First-principles data

| Compound | Space group | Theory | Result |
|---|---|---|---|
| RaCr5Se8 | C2/m, No. 12 | r²SCAN | abs(m_spin) on Cr (SOC) 3.10 μ_B; total spin moment (SOC included) 16.00 μB per formula unit |
| Ce3AmZr4O14 | R-3m, No. 166 | r2SCAN+U | abs(m_spin) on Ce (SOC) 0.92 μ_B; abs(m_spin) on Am (SOC) 5.24 μ_B; total spin moment (SOC included) 8.81 μB per formula unit |
| Cs4ScPu3S8 | R-3m, No. 166 | r2SCAN+rVV10 | abs(m_spin) on Pu (SOC) 4.54 μ_B; total spin moment (SOC included) 14.54 μB per formula unit |
| CuZn2WO6 | P2_1/c, No. 14 | r²SCAN | abs(m_spin) on Cu (SOC) 0.63 μ_B |
| MgIrTaO6 | P4_2nm, No. 102 | r²SCAN | abs(m_spin) on Ir (SOC) 0.67 μ_B |
| Li2Mn3PuS6 | C2/m, No. 12 | r²SCAN | abs(m_spin) on Mn (SOC) 4.29 μ_B; abs(m_spin) on Pu (SOC) 4.06 μ_B |
| CeTh3N4 | Cmmm | r²SCAN | abs(m_spin) on Ce (SOC) 0.64 μ_B |
| W2CrMn5B2 | P4/mbm, No. 127 | r²SCAN | abs(m_spin) on Cr (SOC) 1.72 μ_B |
| Ca2ScOsO6 | P21/c | r²SCAN | abs(m_spin) on Os (SOC) 1.30 μ_B |
| CaFeIrC2 | Cm, No. 8 | r²SCAN | abs(m_spin) on Fe (SOC) 1.08 μ_B |
| Eu3SbO6 | R-3, No. 148 | r²SCAN | abs(m_spin) on Eu (SOC) 6.41 μ_B; total spin moment (SOC included) 19.93 μB per formula unit |
| CaPuBr4 | C2/m | r2SCAN+rVV10 | abs(m_spin) on Pu (SOC) 5.30 μ_B; total spin moment (SOC included) 5.87 μB per formula unit |
| FeNi4Pt | Cmmm, No. 65 | r²SCAN | abs(m_spin) on Fe (SOC) 3.26 μ_B; abs(m_spin) on Ni (SOC) 0.83 μ_B; abs(m_spin) on Pt (SOC) 0.40 μ_B; total spin moment (SOC included) 6.55 μB per formula unit |
| Ni3RhPt2 | P4/mmm, No. 123 | r²SCAN | abs(m_spin) on Ni (SOC) 0.95 μ_B; abs(m_spin) on Rh (SOC) 0.94 μ_B; abs(m_spin) on Pt (SOC) 0.34 μ_B; total spin moment (SOC included) 4.21 μB per formula unit |
| Na3Mn2PuSe6 | C2/m, No. 12 | r²SCAN | abs(m_spin) on Mn (SOC) 4.19 μ_B; abs(m_spin) on Pu (SOC) 4.17 μ_B; total spin moment (SOC included) 12.88 μB per formula unit |
| Li4NpO5 | I4/m | r2SCAN+U | abs(m_spin) on Np (SOC) 0.92 μ_B |
| NpCl5 | I4/m | r2SCAN+rVV10 | abs(m_spin) on Np (SOC) 1.94 μ_B |
| Cs3Ca2PuO6 | C2/m, No. 12 | r²SCAN | abs(m_spin) on Pu (SOC) 2.70 μ_B; total spin moment (SOC included) 2.85 μB per formula unit |
| VFe3Pt12 | P4/mmm, No. 123 | r²SCAN | abs(m_spin) on V (SOC) 1.46 μ_B; abs(m_spin) on Fe (SOC) 3.59 μ_B; total spin moment (SOC included) 5.97 μB per formula unit |
| Tl3AgU2Te6 | C2/m, No. 12 | r2SCAN+rVV10 | abs(m_spin) on U (SOC) 2.06 μ_B; total spin moment (SOC included) 3.85 μB per formula unit |
| Ca3UNp2N6 | C2/m, No. 12 | r²SCAN | abs(m_spin) on U (SOC) 1.02 μ_B; abs(m_spin) on Np (SOC) 2.72 μ_B; total spin moment (SOC included) 7.64 μB per formula unit |
| VPt7Ge2 | I4/mmm, No. 139 | r²SCAN | abs(m_spin) on V (SOC) 1.63 μ_B |
| FrIrCl6 | R-3m, No. 166 | r2SCAN+rVV10 | abs(m_spin) on Ir (SOC) 0.76 μ_B; total spin moment (SOC included) 1.67 μB per formula unit |
| Cu2Te2O5Br2 | P-4, No. 81 | r²SCAN | abs(m_spin) on Cu (SOC) 0.62 μ_B |
| FePt | C2/m | r²SCAN | abs(m_spin) on Fe (SOC) 3.24 μ_B; abs(m_spin) on Pt (SOC) 0.38 μ_B; total spin moment (SOC included) 3.49 μB per formula unit |
| Ca2ScWO6 | C2/m, No. 12 | r2SCAN+U | abs(m_spin) on W (SOC) 0.41 μ_B |
| Fe3RhIr12 | P4/mmm, No. 123 | r²SCAN | abs(m_spin) on Fe (SOC) 3.21 μ_B |
| ordered MnI2.5Br0.5 | Pm, No. 6 | r2SCAN+U+rVV10 | abs(m_spin) on Mn (SOC) 4.43 μ_B |
| CmF3 | P6_3/mmc, No. 194 | r²SCAN | abs(m_s) on Cm (SOC) 6.30 μ_B; total spin moment (SOC included) 6.84 μB per formula unit |
| FeRh5Pt4 | P4/mmm, No. 123 | r²SCAN | abs(m_spin) on Fe (SOC) 3.22 μ_B |
| KPbCuBr5 | C2/c, No. 15 | r2SCAN+U+rVV10 | abs(m_spin) on Cu (SOC) 0.45 μ_B |
| PuH2Cl | R-3m | r2SCAN+rVV10 | abs(m_spin) on Pu (SOC) 4.03 μ_B |